Q: What does MACE-MPA-0 (machine-learned potential) give for GeSi3O8 [C2] (+0.8% biaxial strain in the (001) plane)?
A: The strain energy per atom is 0.355 meV per atom and the direction-averaged in-plane stress σip (positive for tension) is 0.452 GPa.

Q: What does rev-vdW-DF2 give for Ge4SSe4Sn [C2/m] (+1.5% (001) biaxial strain)?
A: The strain energy per atom is 3.616 meV per atom and the direction-averaged in-plane stress σip (positive for tension) is 1.647 GPa.

Task: estimate the SevenNet-0 (machine-learned potential) result for RbNaH2O2 [Pm] (+3% biaxial strain in the (001) plane, other dimensions held).
Answer: strain energy per atom 4.082 meV per atom and direction-averaged in-plane stress σip (positive for tension) 1.188 GPa

Task: estimate the PET-OMAD-S (machine-learned potential) result for BaO6SrTi2 [Fm-3m] (-4.5% biaxial strain in (001), no Poisson relaxation).
Answer: strain energy per atom 74.52 meV per atom and direction-averaged in-plane stress σip (positive for tension) -24.77 GPa

Q: What does EAM (force field) give for ordered W0.5Mo0.5 [Cmmm] (-3% (001) biaxial strain)?
A: The strain energy per atom is 49.42 meV per atom and the direction-averaged in-plane stress σip (positive for tension) is -17.51 GPa.

Task: estimate the PBE+D3(BJ) result for STeW [P-6m2] (+2.4% (0001) biaxial strain).
Answer: strain energy per atom 15.29 meV per atom and direction-averaged in-plane stress σip (positive for tension) 4.839 GPa

Task: estimate the PET-OMAD-S (machine-learned potential) result for AuGeLi2 [F-43m] (-0.8% strain applied along the [001] axis).
Answer: strain energy per atom 0.071 meV per atom and tension-positive uniaxial stress -0.213 GPa

Q: What does PBEsol give for Ge3Si3N8 [R-3m] (+1.2% uniaxial strain along [0001])?
A: The strain energy per atom is 2.396 meV per atom and the tension-positive uniaxial stress is 7.260 GPa.

Task: estimate the LDA result for InPS4 [I-4] (+1% (001) biaxial strain).
Answer: strain energy per atom 0.153 meV per atom and direction-averaged in-plane stress σip (positive for tension) 0.209 GPa

Q: What does PBE give for cubic BaO3Sn [Pm-3m] (-2.4% (110) biaxial strain)?
A: The strain energy per atom is 16.55 meV per atom and the direction-averaged in-plane stress σip (positive for tension) is -7.763 GPa.

Task: estimate the PET-OMat-S (machine-learned potential) result for Al4P3As [Amm2] (-3.6% biaxial strain in the (001) plane).
Answer: strain energy per atom 22.41 meV per atom and direction-averaged in-plane stress σip (positive for tension) -4.830 GPa

Q: What does LDA give for ordered Ga0.75Al0.25As [Cm] (-1.5% (010) biaxial strain)?
A: The strain energy per atom is 5.060 meV per atom and the direction-averaged in-plane stress σip (positive for tension) is -2.406 GPa.

Q: What does SevenNet-0 (machine-learned potential) give for Pb3SSe2 [Immm] (+2.4% (001) biaxial strain)?
A: The strain energy per atom is 7.250 meV per atom and the direction-averaged in-plane stress σip (positive for tension) is 1.616 GPa.

Q: What does MACE-MPA-0 (machine-learned potential) give for cubic CsPbBr3 [Pm-3m] (+0.8% uniaxial strain along [111])?
A: The strain energy per atom is 0.103 meV per atom and the tension-positive uniaxial stress is 0.095 GPa.

Q: What does MACE-MPA-0 (machine-learned potential) give for Lu2NbO8Ta [P2] (+2.4% biaxial strain in (010), no Poisson relaxation)?
A: The strain energy per atom is 17.25 meV per atom and the direction-averaged in-plane stress σip (positive for tension) is 8.945 GPa.

Q: What does PET-OMat-S (machine-learned potential) give for In2Fe2CSe [P4mm] (-0.8% biaxial strain in the (001) plane)?
A: The strain energy per atom is 1.390 meV per atom and the direction-averaged in-plane stress σip (positive for tension) is -1.511 GPa.

Q: What does MACE-MPA-0 (machine-learned potential) give for Hf2N5NbTi2 [Cm] (+2% strain applied along the [001] axis)?
A: The strain energy per atom is 4.327 meV per atom and the tension-positive uniaxial stress is 6.285 GPa.

Q: What does PET-MAD-S 1.6 (machine-learned potential) give for GeSi2 [P-3m1] (+2.4% strain applied along the [1-100] axis)?
A: The strain energy per atom is 4.916 meV per atom and the tension-positive uniaxial stress is 3.111 GPa.

Task: estimate the PET-OMat-S (machine-learned potential) result for ordered Sn0.5Ge0.125Si0.375 [R3m] (-0.5% (0001) biaxial strain).
Answer: strain energy per atom 0.296 meV per atom and direction-averaged in-plane stress σip (positive for tension) -0.331 GPa

Task: estimate the PET-OMAD-S+D3(BJ) (machine-learned potential) result for AgAlSSe [R3m] (+3% (0001) biaxial strain).
Answer: strain energy per atom 12.14 meV per atom and direction-averaged in-plane stress σip (positive for tension) 3.224 GPa

Q: What does TPSS give for HgMg3S2Se2 [P3m1] (-3% (11-20) biaxial strain)?
A: The strain energy per atom is 9.491 meV per atom and the direction-averaged in-plane stress σip (positive for tension) is -1.837 GPa.

Q: What does PET-MAD-S 1.6 (machine-learned potential) give for Ba2Sb2Zn [Ibam] (-0.5% (001) biaxial strain)?
A: The strain energy per atom is 0.425 meV per atom and the direction-averaged in-plane stress σip (positive for tension) is -0.388 GPa.

Task: estimate the MACE-MPA-0+D3(BJ) (machine-learned potential) result for ordered Ga0.25Al0.75N [Pm] (+2% biaxial strain in (010), no Poisson relaxation).
Answer: strain energy per atom 11.12 meV per atom and direction-averaged in-plane stress σip (positive for tension) 8.141 GPa

Task: estimate the PET-OMat-S (machine-learned potential) result for VTaO4 [I41md] (+1% biaxial strain in the (001) plane).
Answer: strain energy per atom 2.574 meV per atom and direction-averaged in-plane stress σip (positive for tension) 3.535 GPa